Computed values

PBEsol on r2SCAN+rVV10 geometries predicts that a (110) SrTiO3/SrHfO3 perovskite SL (alternating slabs 1 and 3 cation planes thick, cell and ions relaxed without stress, sp. gr. P21, pseudocubic axes ordered a ≤ b) (remark: not checked against measurements) has a mean Born effective charge Z*aa of Hf of 5.97 e, an average Born effective charge of Hf along the b axis of 5.99 e, an avg. Hf Born effective charge (BEC, cc component) of 5.73 e, a mean Born effective charge Z*aa of O of -2.82 e, an average Born effective charge of O along the b axis of -2.82 e and an avg. O Born effective charge (BEC, cc component) of -2.71 e.